First-principles data

formula, symmetry, case, method, remark, result, observed
YSc4N5, "I4/m, #87", "+2% biaxial strain in the (110) plane, other dimensions held", DFT (PBEsol), -, "total energy per atom referenced to zero strain 13.80 meV/atom; average in-plane normal stress (+ tensile, − compressive) 8.921 GPa", -
IrNiSi, F-43m, -, MACE-MPA-0 (machine-learned potential), -, c11 160.1 GPa; c12 201.5 GPa; c44 -101.7 GPa, -
zinc-blende GaP, F-43m, +1.6% biaxial strain in the (001) plane, DFT (PBE), -, ρ 3.939 g/cc; ⟨d_NN⟩ 2.398 Å; shortest P–neighbor distance in the first coordination shell 2.398 Å; first-shell P bond distance (max.) 2.398 Å; out-of-plane strain normal to (001) -1.338 %, "unstrained GaP (cubic -43m, F-43m): density 4130 kg/m³"
K3Bi2, "C2/c, #15", -, DFT (PBEsol), -, ρ 4.414 g/cc; ⟨d_NN⟩ 3.351 Å; a-axis length 9.269 Å; lattice parameter b 9.737 Å; lattice parameter c 9.218 Å; conventional unit cell angle β 104.5 deg, -
NbMoPt4Si6, Pm, -, DFT (PBEsol), -, calculated band gap 0.0 eV, -
Ga2B3N3Sb2, "Cm, #8", -, DFT (PBE), -, V/N 14 Å³/atom, -
Na2Zn, "I4/mcm, #140", -, MACE-MPA-0 (machine-learned potential), doubtful: it relaxed to a cell whose proportions differ from the given one's by over 8%, c44 8.40 GPa; Hill-averaged Poisson ratio 0.276; polycrystalline longitudinal sound velocity 3.234 km/s; shear sound speed (polycrystalline) 1.798 km/s; Debye temperature (elastic) 198.3 K, -
Pb2ZrRuO6, "R3m, #160", at 8 GPa, DFT (r2SCAN), -, D(E) averaged from about 0.2 eV below to about 0.2 eV above E_F 0.274 states/eV per atom; spin polarization near E_F -100 %; largest atomic spin magnetic moment 1.094 μ_B; H − H(Fm-3m) -0.99 meV/atom, -
CuCd3Zn2O6, "P3m1, #156", -, MACE-MPA-0 (machine-learned potential), -, formation energy per atom -1.1 eV per atom, -
HfNiSi, "F-43m, #216", "+3% biaxial strain in the (001) plane, other dimensions held", DFT (PBE), doubtful, electron band mass 0.77 m_0, -
Mg3PtSe2Te2, "Pmmm, #47", -, DFT (PBEsol), -, D(E) averaged from about 0.2 eV below to about 0.2 eV above E_F 0.321 states/eV per atom; G_H 31.89 GPa; Hill-averaged Young's modulus 81.97 GPa; Hill-averaged Poisson ratio 0.285; polycrystalline longitudinal sound velocity 4.094 km/s; shear sound speed (polycrystalline) 2.245 km/s, -
ScSbSeTe2, R3m, -, DFT (LDA), doubtful, D(E) averaged from about 0.2 eV below to about 0.2 eV above E_F 0.021 states/eV per atom, -